Simulation summary

| formula | symmetry | case | theory | remark | result |
|---|---|---|---|---|---|
| 1L MoS2 with a top-layer S vacancy concentration of 1/16 | - | etch step CH3Cl(g) → CH3 (near the surface, with no covalent bond to it) + Cl (on 3 Mo) (CH3Cl breaking its C-Cl bond), A_cell = 1.40 nm² | r2SCAN+rVV10 | - | ZPE correction to Ea (adsorbed state → TS) -0.06 eV; vibrational zero-point correction to the saddle-point energy relative to the infinitely separated reactants -0.06 eV; ZPE correction to the reactant adsorption energy 0 eV; zero-point vibrational energy (ZPVE) contribution to the reaction energy from isolated reactants to product -0.14 eV |
| the reaction SiH2Cl2* → SiHCl2* + H* on Si-terminated C54-TiSi2(111) precovered with 10.3 CH3 per nm² | - | 1.36 nm² cell | rev-vdW-DF2 | this method missed its lab check on clean surfaces' barriers; the surface itself rearranges; the layer rearranges into a lower form than its reference; an adsorbed state may be short-lived; the layer has a lower arrangement that the search missed; counts from the reactant's rearranged layer; may include a further rebuilding of the surface; the barrier may be too low, as DFT didn't follow the whole path | transition-state energy relative to the adsorbed reactant 1.75 eV |
| gaseous WCl3(OiPr)2 | - | name: trichlorodiisopropoxotungsten | ωB97M-V//ωB97X-D3(BJ) | not checked against measurements | IE_ad 7.37 eV |
| monoclinic HfO2 (-111) surface after fluorination (18.3 × 10¹⁴ F atoms/cm²) | - | O atom (bonded to O) of intact adsorbed O3, adsorption density 0.76 nm⁻² | r2SCAN on r2SCAN+rVV10 geometries | the surface is metastable, as it has a lower form | ground-state Bader charge of O -0.04 e |
| e + Cr(CO)4(PH3) → PH3 + Cr(CO)4+ + 2e (dissociative ionization, gas phase) | - | - | PBE0-D3(BJ)//ωB97X-D3(BJ) | not checked against measurements; a ground state's spin is unsure | thermochemical onset at 0 K 8.35 eV |
| AlCTa2 | P63/mmc | B_i center, most stable site, B replaces C and kicks it off its lattice site, B bonded to 6 Ta, displaced C off-lattice | r²SCAN | - | energy quantum of the softest of the three localised boron vibrations with the host held fixed 81 meV; B vibrational energy ħω (middle of three modes, frozen host lattice) 90 meV; highest of the three localised-mode energies of boron (frozen host) 92 meV |
| outward diffusion of O at the Ru(10-10) surface | - | 1.4 O atoms/nm², from its most stable site 2.15 to 4.3 Å deep to that up to 2.15 Å deep | RPBE on rescaled rev-vdW-DF2 geometries | not checked against measurements; not the effective barrier, as the route passes a lower minimum that would trap the atom | energy of the saddle point relative to the starting site, without zero-point energy 1.41 eV |
| amorphous HfO2 on amorphous InGa3Zn2O8 | - | Ga atom (bonded to 4 O at 1.79 to 1.92 Å; 2.3 Å from the defect's centre; 2.0 Å into the amorphous InGa3Zn2O8 from the interface) at an O vacancy with added 2 F (charge 0; 2.4 Å into the amorphous InGa3Zn2O8 from the interface) in a stack | r2SCAN ΔSCF on HSE06 geometries | atoms' shifts narrowly missed their lab check; one small model of the interface | Ga 2p BE shift (reference: mean peak position inside the amorphous InGa3Zn2O8, defect absent) -0.15 eV |